Task: estimate the rev-vdW-DF2 result for the band of the symmetric C-H stretch of CH3 bonded to Si (3 modes per cell) at the reacting site after the step Ge-H* + SiMe3(NMe2) → Ge-SiMe3* + HNMe2 on H-passivated Ge(111) surface with one H bonded to each top-layer Ge (1.2 nm² cell) (remark: not checked against measurements; the product may have lower forms).
Answer: infrared band strength per cell for out-of-plane polarisation 11 km/mol

Q: What does r²SCAN give for cobalt on the lanthanum site (Co_La) in hexagonal lanthanum oxide (No. 164) (net spin 5 μB at charge +3 and 6 μB at charge +2) (remark: the same atoms are lower as another defect; may be a broken-symmetry spin state; the spin is unsure; one charge would lose its carrier to a band; the host also self-traps holes; such energies were too low in their lab check)?
A: The vertical photoionisation energy for hole release from charge state +3 is 0.64 eV.